Calculated properties

crystal & symmetry & case & theory & remark & top zone-centre optical mode [cm-1] \\
\hline
PdNi3Ge2Si2 & Pm & - & PET-OMat-S (machine-learned potential) & without LO-TO splitting & 354 \\
ordered PbS0.5Se0.5 & R-3m & biaxial ε∥ = +1.5%, (0001) plane & PBEsol & without LO-TO splitting & 185 \\
ordered Hf0.5Ti0.5O2 & I-4m2 & biaxial ε∥ = -2.4%, (001) plane & PBEsol & without LO-TO splitting & 735 \\
NaCl-type neodymium monosulfide & - & +2.4% strain along [001], no Poisson relaxation & CHGNet 0.3.0 (machine-learned potential) & without LO-TO splitting & 196 \\
HgCdSSe & Pmm2 & fixed HgZnSSe cell & SevenNet-0 (machine-learned potential) & without LO-TO splitting & 277 \\
GeSc2Se2Te2 & Imm2 & - & PET-MAD-S 1.6 (machine-learned potential) & without LO-TO splitting & 232 \\
CdZnTe2 & P3m1 & +0.5% biaxial strain in the (0001) plane & PET-MAD-S 1.6 (machine-learned potential) & without LO-TO splitting & 174 \\
CuAu-type NaBi & - & - & revPBE & without LO-TO splitting & 147 \\
ordered Cd0.5Zn0.5S & P3m1 & - & PBE & without LO-TO splitting & 309 \\
bismuth sulfide & R-3m & biaxial ε∥ = -1.5%, (0001) plane & rev-vdW-DF2 & without LO-TO splitting & 267 \\
ThGa2 & P6/mmm & +0.75% biaxial strain in the (0001) plane & r²SCAN & without LO-TO splitting & 256 \\
Y2GaAlN4 & P2/m & - & PBEsol & without LO-TO splitting & 609 \\
TiGeC2 & P63mc & - & PET-OMat-S (machine-learned potential) & without LO-TO splitting & 723 \\
half-Heusler MnPtSn & - & at 12 GPa & PBEsol & without LO-TO splitting & 214 \\
TlI & - & sheet & LDA & without LO-TO splitting & 93 \\
Th2Ge & I4/mcm & - & PBEsol & without LO-TO splitting & 173 \\